DFT results

Calculations on TiRhZn (P4mm) with r2SCAN+rVV10 yield a calculated electronic band gap of 0.00 eV.
Measurements on unstrained CoB (Pnma) find a band gap of 0 eV (a metal, no gap). Calculations on CoB (P6_3/mmc) (lattice parameters set to IrB values) with WC yield a calculated electronic band gap of 0.00 eV.
With HSE06 hybrid DFT, we obtain for ordered CuIn0.5Ga0.5Se2 (I-4) (+2% [110] uniaxial strain, lateral dimensions fixed) a calculated electronic band gap of 1.01 eV.
Calculations on D022 WNi3 with vdW-DF2 yield a calculated electronic band gap of 0.00 eV.